{"compound": "gas-phase reaction BiH2(OtBu) → BiH2(OH) + Me2C=CH2", "method": "ωB97M-V//PBE0-D3(BJ)", "remark": "not checked against measurements", "ΔrH(298 K) [kJ mol⁻¹]": 60.7, "Gibbs free energy of reaction at 298 K and 1 bar [kJ mol⁻¹]": 9, "Gibbs free energy of reaction at 500 K and 1 bar [kJ mol⁻¹]": -27, "Gibbs free energy of reaction at 700 K and 1 bar [kJ mol⁻¹]": -63}
{"compound": "all-amorphous SiO2-on-InGaZnO4 stack", "system": "O atom (bonded to 1 Si at 1.64 Å and 2 In at 2.07 to 2.15 Å; at the interface) in a stack", "method": "r2SCAN ΔSCF on HSE06 geometries", "remark": "atoms' shifts narrowly missed their lab check; one small model of the interface", "O 1s binding energy shift relative to the average inside the amorphous InGaZnO4 [eV]": 1.04}
{"compound": "a-Si3N4 with an areal density of 4.3 per nm² for NH2 and 4.3 per nm² for NH", "system": "reaction C3H7Cl2Si* + H2O → C3H8Cl2OSi + H* at a full inhibitor layer of trichloro(propyl)silane (bound by Si(nPr)Cl3 + H* → SiC3H7Cl2* + HCl; 2.6 per nm²), 1.16 nm² slab cell, gas phase at 10 Pa", "method": "transition-state theory on optB88-vdW//r2SCAN+rVV10", "remark": "r2SCAN+rVV10 missed its lab check on layers' densities and losses; its edge-sharing tetrahedra may be unusually reactive; one patch of a glass that a learned potential made; the slab has a lower form", "Arrhenius activation energy for desorption of the gaseous product at 250 °C [eV]": 0.92, "log10 of the first-order rate constant for desorption of the gaseous product in s⁻¹ at 250 °C": 9.1}
{"compound": "bare W(110) surface", "system": "reaction Hf(NMe2)4 → Hf(NMe2)3* + NMe2* (Hf(NMe2)4 = tetrakis(dimethylamido)hafnium) at a full inhibitor layer of methoxytrimethylsilane (bound by SiMe3(OMe) → SiC4H11O* + ½ H2; 2.7 per nm²), 1.48 nm² slab cell, gas phase at 10 Pa", "method": "transition-state theory on optB88-vdW//r2SCAN+rVV10", "remark": "not checked against measurements; the inhibitors move aside, over an unknown barrier; the product can fall back, so it assumes a further step that takes 1 s; with estimated vibrations", "log10(r_net / s⁻¹) per site at 150 °C, competing reactions neglected": -25.7, "log10(r_net / s⁻¹) per site at 250 °C, competing reactions neglected": -22.2, "log10(r_net / s⁻¹) per site at 350 °C, competing reactions neglected": -21.0}
{"compound": "Al(CH3CH(CH2)CH3)2I adsorbed on Al-terminated θ-CuAl2(001)", "method": "r2SCAN+rVV10//rev-vdW-DF2", "remark": "the same calculation in rev-vdW-DF2 missed its lab check on binding energies", "Gibbs free energy change on adsorption (harmonic) at 200 °C and 10 Pa [eV]": -0.30, "Gibbs free energy change on adsorption (harmonic) at 300 °C and 10 Pa [eV]": 0.00, "Gibbs free energy change on adsorption (harmonic) at 400 °C and 10 Pa [eV]": 0.28}
{"compound": "Zr(NEtMe)4 adsorbed on bare Pt(111)", "system": "intact molecule, surface coverage 0.60 nm^-2", "method": "vdW-DF2", "shortest interfacial Zr-Pt bond, adsorbate Zr to substrate Pt [Å]": 2.94}
{"compound": "isolated neutral Al–La atom pair", "system": "pair energy minus the sum of the isolated-atom energies, lowest state found", "method": "scalar-relativistic ωB97M-V", "remark": "not checked against measurements", "interaction energy at a separation of 0.6 Å [eV]": 778.6, "interaction energy at a separation of 0.7 Å [eV]": 469.4, "interaction energy at a separation of 0.8 Å [eV]": 293.2, "interaction energy at a separation of 0.9 Å [eV]": 193.9, "interaction energy at a separation of 1 Å [eV]": 135.0, "interaction energy at a separation of 1.1 Å [eV]": 96.56}
{"compound": "Si-Ge bond breaking by HF2⁻(aq) in SiGe modeled as a SiH(GeH3)2-GeH3 cluster", "system": "3 additional explicit water molecules, 1 M etchant, associative mechanism", "method": "B3LYP-D4/C-PCM", "remark": "this method missed its lab check; rough, as its top isn't a saddle; ωB97M-V's barriers for Ge and SiGe are far above those from measured etch rates", "free-energy increase ΔG at 25 °C between the two states identified by ωB97M-V as setting the barrier [kJ mol⁻¹]": 112.8}
{"compound": "amorphous Al2O3 with 7.2 OH per nm²", "system": "reaction O-H* + AlMe2(OiPr) → O-AlMe(OiPr)* + CH4 (AlMe2(OiPr) = isopropoxodimethylaluminium) at a full inhibitor layer of bis(dimethylamino)dimethylsilane (bound by SiMe2(NMe2)2 + H* → SiC4H12N* + C2H7N; 1.8 per nm²), 1.11 nm² cell, gas at 10 Pa", "method": "transition-state theory on ωB97M-V//r2SCAN+rVV10", "remark": "not checked against measurements; one patch of a glass that a learned potential made; the slab has a lower form; with estimated vibrations", "log10(r_net / s⁻¹) per site at 150 °C, competing reactions neglected": 1.1, "log10(r_net / s⁻¹) per site at 250 °C, competing reactions neglected": 3.3, "log10(r_net / s⁻¹) per site at 350 °C, competing reactions neglected": 3.5}
{"compound": "free-standing brookite TiO2 nanosheet with (100) faces and 6 cation layers", "system": "orientation given for a 9.2 × 5.4 × 5.1 Å bulk cell, each surface carrying 3 adsorbed H2O per 28 Å²", "method": "PBEsol on r2SCAN+rVV10 geometries", "remark": "not checked against measurements; some molecules are loosely bound and turn easily; sensitive to the arrangement of H", "absolute electrostatic potential energy difference between the vacuum regions on either side of the slab [eV]": 0.02}
{"compound": "otherwise H-covered Si(001)-2×1", "system": "reaction SiH3Cl(g) → SiH3* + Cl* (dissociative adsorption; SiH3 goes to the Ge atom and Cl to the Si atom) at the two atoms of one dimer (bare Si and bare Ge), 2.36 nm² cell", "method": "transition-state theory on ωB97M-V//r2SCAN+rVV10", "remark": "r2SCAN+rVV10 missed its lab check on barriers", "log10[k(800 °C)/s⁻¹], starting from the adsorbed state": 10.4, "log10[k(1000 °C)/s⁻¹], starting from the adsorbed state": 10.6}
{"compound": "the gas-phase dissociation Al(NH2)3 → Al(NH2)2 + NH2", "method": "ωB97M-V//ωB97X-D3(BJ)", "remark": "not checked against measurements", "ΔE_diss(0 K) [eV]": 4.70}